r²SCAN run on a-InGaZnO (In:Ga:Zn = 2:1:3), O atom (bonded to 2 In and 2 Zn; 3.79 Å from the defect) at an O vacancy holding one H (charge +1; as H on metal; the missing O was bonded to 3 In and 1 Zn; nearest metals In at 2.0 Å, Zn at 2.3 Å, In at 2.4 Å, In at 2.5 Å and Zn at 2.8 Å) (remark: such values missed their lab check; a learned potential made the glass) finished: ¹⁷O quadrupole coupling C_Q (eQV_zz/h) = 3.28 MHz, quadrupole asymmetry parameter η = 0.41
optB88-vdW//rev-vdW-DF2 run on the reaction Al(CH3)2Cl* → Al(CH3)Cl* + CH3* on Al-terminated γ-TiAl(110) precovered with 8.8 Cl per nm², 1.37 nm² cell (remark: the same calculation in rev-vdW-DF2 missed its lab check on clean surfaces' barriers; the layer has a lower arrangement that the search missed; the barrier may be far too high, as the path may not begin at the reactant's lowest pose; the saddle has no imaginary mode on a rigid slab; the surface itself rearranges; counts from the reactant's rearranged layer; the top may be too high, as its layer is in a higher form than the reactant's; the search may have missed a lower arrangement of the layer; may include a further rebuilding of the surface; the layer is metastable; the saddle is mainly another motion than the bond's breaking) finished: apparent activation energy relative to the gas-phase reactant = 1.63 eV